Calculated properties

Within transition-state theory on r²SCAN+rVV10 (no better than guessing on published processes), the initial uptake of trimethylaluminium after the inhibitor (dimethylamino)trimethylsilane (100 Pa; a layer with a one-molecule gap in each cell wherever it stays) on pair of bare Cu(111) and, as its reference, amorphous SiO2 with 4.1 OH/nm² (precursor at 10 Pa) (remark: this method missed its lab check on sticking probabilities; first steps on ideal surfaces, not a film's selectivity; one patch of a glass that a learned potential made; the limits are for a further step that takes 1 s or no time; the slab has a lower form; this approach missed its lab check on selectivity; uptake on Cu(111) may be too high; uptake on SiO2 is rough) is found to have a lower bound on log10 of the ratio of uptake rates, Cu(111) to SiO2, at 150 °C of 0.0, a lower bound on log10 of the ratio of uptake rates, Cu(111) to SiO2, at 250 °C of 0.3, an upper bound on log10 of the uptake-rate ratio, Cu(111) to SiO2, at 150 °C of 2.6 and an upper bound on log10 of the uptake-rate ratio, Cu(111) to SiO2, at 250 °C of 3.3.